Si-site Ti in 4H-silicon carbide (4H polytype, quasi-cubic (k) Si site, neutral, 1e20 defects/cm³) was studied in PBEsol (partly with r2SCAN force constants) + T-matrix and Boltzmann transport (remark: the same calculation in r2SCAN missed its lab check; from a small supercell, whose images affect the defect strongly), where its lattice thermal conductivity perpendicular to the c axis at room temperature equals 236 W/mK and its phonon thermal conductivity parallel to the c-axis at room temperature equals 203 W/mK.